First-principles data

1. reduced-density amorphous InGaZnO4 (ρ = 5.24 g cm⁻³), Zn atom (bonded to 4 O at 1.93 to 2.01 Å), quenched sample no. 8, free of defects: HSE06 on r²SCAN geometries (remark: such values missed their lab check; a learned potential made the glass) ⁶⁷Zn NQCC (C_Q) -21.8 MHz